YNi₃Pt₂ in P6/mmm, No. 191 by r2SCAN -> size of the spin moment per nickel atom with spin-orbit interaction included 0.68 Bohr magnetons, size of the spin moment per platinum atom with spin-orbit interaction included 0.16 Bohr magnetons, net spin magnetic moment including spin–orbit interaction 2.06 μB per formula unit
Fr2CeAgI6 in Fm-3m by r²SCAN+U -> size of the spin moment per cerium atom with spin-orbit interaction included 1.02 Bohr magnetons, net spin magnetic moment including spin–orbit interaction 0.99 μB per formula unit
Li₂AgNpCl₈ in P1̄, No. 2 by r²SCAN+U -> size of the spin moment per silver atom with spin-orbit interaction included 0.38 Bohr magnetons, size of the spin moment per neptunium atom with spin-orbit interaction included 2.70 Bohr magnetons, net spin magnetic moment including spin–orbit interaction 1.88 μB per formula unit
HfMnAu₄ in C2/m, No. 12 by r2SCAN -> size of the spin moment per manganese atom with spin-orbit interaction included 4.28 Bohr magnetons, net spin magnetic moment including spin–orbit interaction 4.44 μB per formula unit
FeIr₅ in Amm2, No. 38 by r2SCAN -> size of the spin moment per iron atom with spin-orbit interaction included 3.15 Bohr magnetons, net spin magnetic moment including spin–orbit interaction 3.12 μB per formula unit
K₂InPuBr₆ in P2₁/c, No. 14 by r²SCAN+U -> size of the spin moment per plutonium atom with spin-orbit interaction included 4.64 Bohr magnetons, net spin magnetic moment including spin–orbit interaction 4.85 μB per formula unit
CsCd2NpBr8 in P-3 by r²SCAN+rVV10 -> size of the spin moment per neptunium atom with spin-orbit interaction included 3.62 Bohr magnetons, net spin magnetic moment including spin–orbit interaction 3.88 μB per formula unit
Hg-1223 (Ba₂Ca₂Cu₃HgO₈) by r²SCAN+U -> size of the spin moment per copper atom with spin-orbit interaction included 0.55 Bohr magnetons